WSSe, neutral S antisite on the Se site (S_Se) in a sheet, 36-site supercell by hybrid DFT (HSE06) (remark: doubtful) -> electron affinity (EA) 3.3 eV
Pb5S3Te2 (R-3m), (11-20) surface, 4.3 Å film by DFT (LDA) -> electron affinity (EA) 3.4 eV
hexagonal-diamond Ge (P63/mmc), (11-20) surface, 8.0 Å film, hydrogen-capped by hybrid DFT (HSE06) -> electron affinity (EA) 3.0 eV
2H-tin disulfide, sheet, 1-layer-thick film by DFT (r2SCAN) -> electron affinity (EA) 5.2 eV [expt.: SnS2 (P-3m1): electron affinity 4.2 eV]
(11-20) rhombohedral aluminum carbide surface, film thickness 6.7 Å by DFT-PBEsol -> electron affinity (EA) 3.4 eV
(001) rock-salt magnesium sulfide surface, film thickness 7.8 Å by HSE06@PBE -> electron affinity (EA) 2.4 eV
(010) TiGeO4 surface (Cmmm, #65), film thickness 13.0 Å by BLYP -> electron affinity (EA) 6.1 eV
SiO2 (silica), (0001) film, film thickness ~9 Å by DFT-PBE -> electron affinity (EA) 4.6 eV
CdZn2S3 (I-4m2), (100) surface, 5.9 Å film by DFT-PBE -> electron affinity (EA) 3.9 eV
Ga2O3 (R-3), (11-20) surface, 5.1 Å film by DFT-PBE -> electron affinity (EA) 5.1 eV [expt.: Ga2O3 (β): electron affinity 4 eV (bulk)]
(11-20) Li2FCl surface (P3m1, #156), film thickness 10.7 Å by r2SCAN0+D4 -> electron affinity (EA) 0.9 eV
(110) NaCl-type cesium fluoride surface, film thickness 6.3 Å by DFT (LDA) -> electron affinity (EA) 1.2 eV
SrHfO3 (strontium hafnate) (Pnma, #62), (001)-oriented surface, film thickness 8.6 Å by DFT (r2SCAN) -> electron affinity (EA) 1.9 eV
AgGaO2 (silver gallium oxide) (P3m1, #156), (11-20)-oriented surface, film thickness 8.0 Å by DFT-PBE (remark: doubtful: the cells may differ in a second way, such as a distortion that only some of them made, so their differences needn't come from the stated change) -> electron affinity (EA) 5.3 eV
WSeTe (P-3m1), sheet, 4 layers by PBE+rVV10L -> electron affinity (EA) 3.3 eV
Ta2O5 (tantalum pentoxide) (Cmmm, #65), (110)-oriented surface, film thickness 11.0 Å by SCAN -> electron affinity (EA) 4.0 eV [expt.: Ta2O5 (phase not stated): electron affinity 3.3 eV]
(100) CaMoS2Cl surface (I-4m2, #119), film thickness 7.6 Å by DFT (LDA) -> electron affinity (EA) 5.1 eV
SnGeS3 (P21/c), sheet, 2 layers by DFT (LDA) -> electron affinity (EA) 4.3 eV
Sn2AsPCl2 (Pm, #6), sheet, 2-layer-thick film by rVV10 (remark: doubtful) -> electron affinity (EA) 4.5 eV
(110) zinc-blende magnesium selenide surface, film thickness 8.4 Å by DFT (r2SCAN) -> electron affinity (EA) 3.1 eV
LaSbO4 (Pbcn), (100) surface, 8.1 Å film by DFT-PBE -> electron affinity (EA) 4.1 eV
Sb2Se3 (antimony selenide) (Pnma, #62), sheet, 1-layer-thick film by PBE+D3(BJ) -> electron affinity (EA) 4.4 eV [expt.: Sb2Se3 (Pnma): electron affinity 4.15 eV]
C2Si (P3m1), (11-20) surface, 8.8 Å film by HSE03 -> electron affinity (EA) 4.7 eV
(11-20) 2H-gallium arsenide surface, film thickness 8.0 Å by DFT-PBEsol -> electron affinity (EA) 3.8 eV [expt.: GaAs (F-43m): electron affinity 4.06 eV (single crystal, n-type, net donors 1e16 cm-3)]